Simulation summary

HSE06+D3(BJ) gives tetragonal AsOBr (P4/nmm) a calculated smallest direct gap of 2.650 eV and a hole mass (harmonic mean over directions) of 0.577 m_e. HISS gives rhombohedral Cd₃Mg₂SSe₄ (R3m) a calculated smallest direct gap of 2.401 eV and a hole mass (harmonic mean over directions) of 0.455 m_e.